formula, space group, theory, result
Ga2AlCu6Mg3, C2/m, PBEsol, average distance between Ga and its 12 nearest neighbours 2.724 Å; average distance between Al and its 12 nearest neighbours 2.734 Å
GaIn3Au2Ti2, Fmmm, r2SCAN, average distance between Ga and its 12 nearest neighbours 2.964 Å